Q: What does a photodiode's simulation (drift-diffusion, with HSE06's gap and AMSET on r2SCAN's bands) give for Mg2CdO3 (space group #164)?
A: The bandwidth (BW) as a photodiode is 16.51 GHz, the bandwidth-efficiency product (BEP) is 16.51 GHz, the saturation current density J_sat is 2045.3 A/cm² and the QE at 193 nm is 100 %.

Task: estimate the a photodiode's simulation (drift-diffusion, with HSE06's gap and carriers and r2SCAN+rVV10's spectrum) result for Cd5Se4S (space group #156).
Answer: bandwidth (BW) as a photodiode 10.79 GHz, bandwidth-efficiency product (BEP) 1.30 GHz, saturation current density J_sat 2677.1 A/cm² and QE at 850 nm 12 %

Q: What does a photodiode's simulation (drift-diffusion, with HSE06's gap and carriers and r2SCAN+rVV10's spectrum) give for NaInSe2 (space group R-3m) (remark: for evenly absorbed light, since the calculation absorbs none)?
A: The bandwidth (BW) as a photodiode is 6.12 GHz and the saturation current density J_sat is 2957.1 A/cm².

Q: What does a photodiode's simulation (drift-diffusion from r2SCAN and HSE06, with an input set by hand) give for CaBiSe2Br (space group #12) (wavelength: 355, thickness: 2000, diameter: 80, bias: 5, gap: HSE06, bands: semilocal, electron mobility: 30) (remark: with an input set by hand)?
A: The bandwidth (BW) as a photodiode is 1.79 GHz, the QE at 355 nm is 100 %, the bandwidth-efficiency product (BEP) is 1.79 GHz and the saturation current density J_sat is 180.8 A/cm².